Calculated properties

With DFT-HSE06, we obtain for MnCo3Pd in Imm2 (-3.6% biaxial strain in the (010) plane, other dimensions held) a computed band gap Eg of 0.00 eV.
Calculations on In2O3 in Cmc21 (+3% biaxial strain in the (001) plane) with GW (G0W0@HSE06) yield a computed band gap Eg of 3.27 eV. In experiments on unstrained In2O3 (bixbyite, Ia-3), the optical gap is 3.71 eV.
With AM05, we obtain for CrRh6Ru in P4/mmm a computed band gap Eg of 0.00 eV.
With GW (G0W0@r²SCAN), we obtain for Mg₅STe₄ in Imm2 a computed band gap Eg of 3.57 eV.
With DFT-r2SCAN, we obtain for CuGa₂LaPt₄ in C2/m (+0.75% biaxial strain parallel to (001)) a computed band gap Eg of 0.00 eV.
Calculations on Rb2Pb2AsP in R3m with evGW0@r²SCAN yield a computed band gap Eg of 0.47 eV.
With r²SCAN0, we obtain for Cl₆CuInTi in P312 (+1.5% biaxial strain parallel to (0001)) a computed band gap Eg of 2.30 eV.
Calculations on IrNi₃Si₄Zr₂ in P-4m2 (+1% biaxial strain parallel to (001)) with DFT-HSE06 yield a computed band gap Eg of 0.00 eV.